Calculations on VIr$_2$Zn in P4/mmm (-1% biaxial strain in the (001) plane) with GGA-PBEsol yield a lowest optical phonon frequency at Γ (imaginary shown as negative) of 88.22 cm-1.
With HSE12s, we obtain for TiCu$_3$ in I4/mmm (on the lattice of TiAl3) a lowest optical phonon frequency at Γ (imaginary shown as negative) of 74.38 cm-1.
Calculations on Pd$_2$PtCu in P4/mmm with EAM (force field) yield a lowest optical phonon frequency at Γ (imaginary shown as negative) of 95.62 cm-1.
Calculations on Cd$_3$HgMn$_2$Te$_6$ in P3m1 (on the lattice of Cd3HgZn2Te6) with GGA-PBEsol yield a lowest optical phonon frequency at Γ (imaginary shown as negative) of 15.73 cm-1.
Calculations on Mg$_2$Cd$_2$Hg$_2$TeS$_5$ in C2 (+3% uniaxial strain along [010], other dimensions held) with r²SCAN yield a lowest optical phonon frequency at Γ (imaginary shown as negative) of 19.33 cm-1.
With GGA-PBEsol, we obtain for zinc-blende BeTe (+2.25% shear strain between [110] and [001]) a lowest optical phonon frequency at Γ (imaginary shown as negative) of 466.1 cm-1.
Calculations on Mg$_3$PBr$_3$ in Pm-3m with GGA-PBEsol yield a lowest optical phonon frequency at Γ (imaginary shown as negative) of 56.41 cm-1, a relative permittivity ε$_r$ (electronic contribution, averaged over directions) of 5.555, a polarization-averaged long-wavelength refractive index of 2.357 and a linear birefringence (e-ray index minus o-ray index) of 0.000.
With r²SCAN, we obtain for PtCo4Pd in P2/m (on the lattice of MnCo4Pd) a lowest optical phonon frequency at Γ (imaginary shown as negative) of 75.63 cm-1.
Calculations on Bi$_2$STeCl$_2$ in P3m1 with optPBE-vdW yield a lowest optical phonon frequency at Γ (imaginary shown as negative) of 18.50 cm-1.
With r²SCAN, we obtain for PdCoO$_2$ delafossite a lowest optical phonon frequency at Γ (imaginary shown as negative) of 162.1 cm-1.
Calculations on Y$_4$In$_3$GaSe$_2$ in Pm (+2.4% uniaxial strain along [010]) with PET-OMat-S (machine-learned potential) yield a lowest optical phonon frequency at Γ (imaginary shown as negative) of 58.76 cm-1.
Calculations on Mn$_2$CoSn in F-43m with HSE yield a lowest optical phonon frequency at Γ (imaginary shown as negative) of 133.3 cm-1.
With GGA-PBEsol, we obtain for LaCu2Ga3 in P6/mmm (+0.8% biaxial strain in the (10-10) plane) a lowest optical phonon frequency at Γ (imaginary shown as negative) of 77.54 cm-1.
With GGA-PBEsol, we obtain for B19 MoIr in Pmma (-2% uniaxial strain along [001]) a lowest optical phonon frequency at Γ (imaginary shown as negative) of 103.5 cm-1.
With GGA-PBEsol, we obtain for Pt2IrAg in Pmmm a lowest optical phonon frequency at Γ (imaginary shown as negative) of 96.48 cm-1, a dimensionless electron–phonon coupling λ$_{el}$-ph of 0.398 and a 300 K electron mean free path of 4.937 nm.
Calculations on Na$_4$H$_4$TeS$_3$ in Cm with r²SCAN (remark: doubtful: two programs disagree under PBEsol) yield a lowest optical phonon frequency at Γ (imaginary shown as negative) of -275.8 cm-1.